Computed values

| formula | system | theory | remark | result |
|---|---|---|---|---|
| a-Si3N4 (NH2 areal density = 4.3 nm⁻², NH areal density = 4.3 nm⁻²) | etch step (*N)Si(OH)3 + H2O(g) → *NH + Si(OH)4(g) (H2O breaking the last Si-N back bond; once the site has reacted with 2 H2O), reaction site: Si, initial bonds to O: 1.62, 1.64 and 1.64 Å, to N: 1.75 Å, bond broken: 1.75 Å, cell area: 1.16 nm² | RPBE//r2SCAN+rVV10 | r2SCAN+rVV10 missed its lab check on barriers; its edge-sharing tetrahedra may be unusually reactive; one patch of a glass that a learned potential made; one site of one small amorphous model; the surface is metastable, as it has a lower form | activation barrier (from the adsorbed state) 1.81 eV |
| otherwise H-covered Si(001)-(2×1) with SB steps (nonrebonded) | reaction BH2* + H* → BH* + H2(g) (elimination from an adsorbed fragment; the group's H leaves with the other site's H) at two neighbouring atoms of a step's edge (Si-BH2 and Si-H), A = 4.73 nm² per surface cell | r2SCAN+rVV10 | not checked against measurements; a spin crossing wasn't calculated | activation barrier 2.59 eV |
| SiO2(101) surface (α-cristobalite) bearing 4.9 OH/nm² as single silanols | reaction O-VCl3* + H2O → O-VCl2(OH)* + HCl (co-reactant's ligand exchange; following O-H* + VCl4 → O-VCl3* + HCl; the grafted V is bonded to one O and one OH of the surface), A = 1.63 nm² per surface cell | RPBE//r2SCAN+rVV10 | r2SCAN+rVV10 missed its lab check on barriers | activation barrier (from the adsorbed state) 0.64 eV; transition-state energy (relative to the separated reactants) -0.01 eV; reverse barrier (from the adsorbed products) 0.26 eV; overall barrier (largest rise from any state to a later one, desorption included) 0.64 eV |
| otherwise adsorbate-free Ge(001)-(2×1) | reaction NH2* → NH* + H* (decomposition of an adsorbed fragment; the group's H moves to a surface Ge atom that is three or more bonds from its site, and its N atom bonds to a surface Ge atom that is bonded to its site) at the two atoms of one dimer (Ge-NH2 and Ge-H), A = 2.56 nm² per surface cell | rev-vdW-DF2//r2SCAN+rVV10 | r2SCAN+rVV10 missed its lab check on barriers | activation barrier 1.73 eV; reverse barrier (from an intermediate) 1.23 eV |
| hydroxylated α-Al2O3(0001), with 15.3 bridging OH per nm² | reaction O-H* + GeF4 → O-GeF3* + HF (first ligand exchange), 1.37 nm² cell | HSE06-D3(BJ)//r2SCAN+rVV10 | r2SCAN+rVV10 missed its lab check on barriers | activation barrier (from an intermediate) 0.45 eV; transition-state energy (relative to the separated reactants) -1.05 eV; reverse barrier (from an intermediate) 0.37 eV |